HSE06 run on indium lead fluoride In2PbF4, neutral lead antisite on the indium site in a sheet, calculated in a cell of 28 atoms finished: calculated electronic gap between occupied and empty levels = 0.000 eV, maximum spin magnetic moment on a single atom = 0.109 μB
MS1 run on AgBi2Se3Cl(010) surface (space group P21/m, no. 11), slab thickness = 8.2 Å finished: electron affinity χ = 4.20 eV
r2SCAN run on Ta12Ag2Ir13 intermetallic (space group Cm, no. 8), close dopant pair finished: DOS within ~0.4 eV of E_F = 0.661 states/eV per atom
HSE12s run on potassium vanadium bromide K2VBr6, (111) thin film, roughly 12 angstroms thick, using the ordered phase's crystallographic axes, outermost potassium atoms replaced by rubidium finished: net magnetization = 0.11 μB/atom
LDA run on MoGaO3 (space group C2/c) (remark: not the ground state) finished: maximum spin magnetic moment on a single atom = 1.503 μB
r2SCAN run on Ba2AgO6I (space group R-3, no. 148), bromine substitutional on iodine, 1 out of 4 (remark: doubtful) finished: substitutional energy = 4.19 eV
r2SCAN run on CuPt2NiAl4 (space group Pmmm) finished: ρ = 9.633 g/cm3, nearest-neighbor distance averaged over all atoms = 2.557 Å, length of lattice vector a = 3.000 Å, lattice constant b = 5.924 Å, c-axis length = 6.016 Å, mean Pt–neighbor distance (8 nearest neighbors) = 2.638 Å
r2SCAN+rVV10 run on VCr3 (space group Cmcm), (001) surface, 6.0 Å film finished: work function Φ = 5.00 eV
MACE-MPA-0 (machine-learned potential) run on Sr2Ni2SbAsN (space group P1, no. 1) finished: mixing enthalpy with respect to C2/m Sr2Ni2As2N and C2/m Sr2Ni2Sb2N = 15.59 meV atom⁻¹
SOGGA run on TaNi3Pd3Al intermetallic (space group Fmm2, no. 42) (remark: doubtful: it includes the strain energy of another functional's geometry) finished: mixing enthalpy with respect to P4/mmm TaPd6Al and P4/mmm TaNi6Al = 45.77 meV atom⁻¹
HISS+SOC run on barium magnesium silver germanide BaMgAgGe2 (space group I-4m2, no. 119), (100)-oriented surface, slab thickness = 9.0 Å finished: calculated E_g = 0.00 eV
r2SCAN run on zirconium molybdenum aluminum nitride Zr3MoAl2N2 (space group P3m1, no. 156), (11-20)-oriented surface, slab thickness = 6.4 Å finished: work function Φ = 3.13 eV
r2SCAN+D3(BJ) run on Br2ICl (space group C2/m) finished: ρ = 4.082 g/cm3, nearest-neighbor distance averaged over all atoms = 2.529 Å, length of lattice vector a = 17.18 Å, lattice constant b = 6.736 Å, c-axis length = 4.695 Å, interaxial angle β in the conventional cell = 105.2 °
HSEsol run on In8Te2Se3S3, nanosheet finished: calculated largest energy gap near the Fermi level = 1.891 eV, calculated electronic gap between occupied and empty levels = 1.891 eV
r2SCAN run on ordered InP0.75As0.25 (space group Pm, no. 6), silicon substitutional on indium (site 1 of 8), 1 out of 16 (remark: doubtful: the moment doesn't fit the electron count, so bands are partly filled on this k-mesh) finished: total magnetization of the cell = 0.551 μB, maximum spin magnetic moment on a single atom = 0.069 μB
rMS-RPBEl run on hafnium chromium phosphide HfCrP (space group Pnma, no. 62) finished: net magnetization = 0.37 μB/atom